r2SCAN+rVV10 run on ScTiN2 (P4/nmm) finished: atomic volume = 10.3 Å3/atom
DFT-r2SCAN run on orthorhombic BiLu2Sc2SiTe2 (Cmmm) finished: cohesive energy per atom = 4.63 eV/atom, Fermi-level density of states = 0.347 per eV per atom
r2SCAN+U run on tetragonal GeO6Ti2 (P42/mnm) finished: magnetization M = 0.00 μB per atom
DFT-r2SCAN run on tetragonal Be3Se4Zn (I-42m) finished: compression modulus = 76 GPa
DFT-r2SCAN run on orthorhombic Al2CaS6Si (Cmce) finished: pressure coefficient dν/dP of the highest optical mode at Γ = 4.08 cm⁻¹ per GPa, −∂ln ω/∂ln V of the highest-frequency phonon at Γ = 0.22, pressure coefficient of the highest-frequency Raman mode = 3.96 cm⁻¹ per GPa, lowest mode Grüneisen parameter among Γ-point phonons above 50 cm⁻¹ = 0.10, bulk modulus from hydrostatic compression = 32 GPa, ω_max(Γ) without LO-TO splitting = 597 1/cm
DFT-r2SCAN run on TlSe-type GaInTe2 finished: atomic volume = 30.9 Å3/atom
phonons alone in r2SCAN, at 300 K run on Sc2Nb2InC3 (P63/mmc), spin-orbit: if heavy finished: resistivity due to phonon scattering at 300 K, calculated with the r2SCAN functional and any correction for spin-orbit interaction = 23.86 micro-ohm cm, electronic mean free path ℓ at T = 300 K from r²SCAN, with any spin–orbit coupling correction included = 8.9 nm
r2SCAN+U run on monoclinic Bi2FeGaO6 (Pc) finished: shear modulus = 41 GPa
DFT-HSE06 run on rhombohedral Cd3Cu6Sb4Se12 (R3) finished: calculated Eg (direct) = 0.95 eV, calculated electronic band gap Eg with SOC included = 0.86 eV
DFT-PBEsol run on cubic Ag3MgY4 (Im-3m) finished: shear modulus = 29 GPa, elastic modulus (E) = 77 GPa
DFT-r2SCAN run on orthorhombic B2GeRe2Sc3 (Fmm2) finished: E_f = -0.55 eV/atom
Boltzmann equation in the hybrid HSE06 run on tetragonal lithium aluminum disulfide (LiAlS2) (I-42d), temperature: 300 finished: mean phonon thermal conductivity at 300 K from Boltzmann transport with the HSE06 hybrid functional = 20.70 W/mK, κL along the lowest-κ direction at 300 K (HSE06, BTE) = 18.43 W/mK, max-to-min anisotropy ratio of the phonon thermal conductivity at 300 K from HSE06 BTE calculations = 1.37, average fractional linewidth Γ/ω at T = 300 K from the HSE06 phonon BTE = 0.87 %, relative weight of the Wigner coherence term in κ_lat at 300 K (BTE with the HSE06 hybrid functional) = 1.02 %